Calculations on hexagonal CsBa11Th4Au24Zn8 in P6mm with DFT-r2SCAN yield a bulk modulus B of 53 GPa.
With DFT-HSE06, we obtain for tetragonal KLa2GaSe5 in I4/mcm a computed min. direct gap of 1.20 eV, a computed energy gap including spin-orbit interaction of 1.20 eV, a mass density of 5.18 g/cm³ and an energy above the convex hull of competing phases of 73 meV per atom.
Calculations on monoclinic MoCrAl3Si in C2 with DFT-r2SCAN yield a ΔH_f of -0.22 eV per atom.
Calculations on monoclinic Y5ZrN6 in C2/m with DFT-r2SCAN yield a ΔH_f of -1.98 eV per atom.
With r2SCAN+U, we obtain for monoclinic Sr2NiIrO6 in P2_1/c a computed min. direct gap of 0.86 eV.
Calculations on tetragonal CaRh4As2 in P4_2/mnm with DFT-r2SCAN yield an atomic volume of 16.2 Å3/atom.
Calculations on monoclinic Cu3Ni2TaO6 in C2/m with r2SCAN+U yield a bulk modulus B of 148 GPa.
With DFT-r2SCAN, we obtain for Sn2NbO4 in P42/m an atomic volume of 16.3 Å3/atom.
With DFT-r2SCAN, we obtain for a tetragonal TiFe5Si2(112) slab in P4/mmm a surface formation energy of 2.31 J m⁻².
Calculations on the (0001) surface of Mg2V2C in P-3m1 (slab: large) with RPBE (remark: relaxed again to a volume 9% larger than its try's) yield an E_ads(Cl) from RPBE of -1.75 eV, a ΔE_ads(OH) at the RPBE level of -1.47 eV and a relative adsorption energy E_ad(Cl) − E_ad(OH) at the RPBE level of -0.28 eV.
With rev-vdW-DF2, we obtain for triclinic Na7LiPt8As8S16 in P1 a mass density of 5.42 g/cm³ and an energy above the convex hull of competing phases of 26 meV per atom.
Calculations on orthorhombic TbIrSi in Pnma with DFT-PBEsol yield a ΔH_f of -1.08 eV per atom.